Simulation summary

## YCuIn5 (space group P4/mmm)
SevenNet-l3i5 (machine-learned potential) results
bulk modulus: 51 GPa